We ran ωB97X-D3(BJ) on the gas-phase protolysis Ir(acac)(CO)2 + CH3OH → Ir(CH3O)(CO)2 + Hacac (Hacac: acetylacetone (enol), acac: acetylacetonate) and found that its activation entropy at 298 K and 1 bar relative to the separated reactants on the singlet surface is -156.7 J/(mol K) and its ZPVE term in the enthalpy barrier for the singlet channel with respect to infinitely separated reactants is 2.0 kJ/mol.